{"formula": "H2 adsorbed on Ru(0001) precovered with 2.0 tmm per nm²", "case": "1.02 nm² cell, tmm: trimethylenemethane", "xc": "rev-vdW-DF2", "net Bader charge on the adsorbate [e]": -0.10, "work function change on adsorption [eV]": -0.11, "highest harmonic wavenumber of the adsorbate [cm-1]": 2049}
{"formula": "CHCCCHO adsorbed on Mo(110)", "xc": "rev-vdW-DF2", "net Bader charge on the adsorbate [e]": -2.11, "work function change on adsorption (one adsorbate per 1.12 nm²) [eV]": -0.29, "highest harmonic wavenumber of the adsorbate [cm-1]": 3041}